DFT results

Crystal & Space group & Functional & Remark & E_mix (ref. In5BAs6 and Ga5BAs6, both Pm) [meV per atom] \\
\hline
In2Ga3BAs6 & Pm, no. 6 & SCAN+rVV10 & doubtful: it includes the strain energy of another functional's geometry & 20.44 \\